First-principles data

## Ba2 Cr2 O8 Sr1 (No. 160), neutral Cr vacancy (VCr) (site 2 of 2), 26-atom cell
r2SCAN meta-GGA results
mean outward shift of the defect site's first shell of neighbours: 0.186 Å
largest shift of a host atom: 0.306 Å